Calculated properties

## HfSTe, 2D form, bilayer, one layer rotated by 180°, Te directly above Hf
GGA-PBE results
density of states within about 0.2 eV of the Fermi level: 0.165 states/eV per atom

## TaS2 (tantalum(IV) sulfide), 2D form, two monolayers stacked with a 180° twist, sulfur above sulfur
r²SCAN results
density of states within about 0.2 eV of the Fermi level: 0.725 states/eV per atom

## HfSeTe, sheet, two layers, parallel, Te over Se
GGA-PBE results
density of states within about 0.2 eV of the Fermi level: 0.199 states/eV per atom

## NbS2, sheet, two layers, parallel, S over S
GGA-PBE results
density of states within about 0.2 eV of the Fermi level: 0.825 states/eV per atom

## ZrTe2, sheet, two layers, parallel, Te over Zr
LDA (VWN) results
density of states within about 0.2 eV of the Fermi level: 0.329 states/eV per atom

## CoO2, sheet, two layers, parallel, O over O
LDA results
density of states within about 0.2 eV of the Fermi level: 0.873 states/eV per atom
spin polarisation near the Fermi level: -51.00 %
largest spin moment on one atom: 0.616 μB

## NiPtSe2, 2D form
rSCAN results
density of states within about 0.2 eV of the Fermi level: 0.592 states/eV per atom

## ZrSeTe, 2D form, two monolayers stacked with a 180° twist, selenium above selenium
PBE+D3(BJ) results
density of states within about 0.2 eV of the Fermi level: 0.263 states/eV per atom
binding energy of the two layers: 0.407 J/m²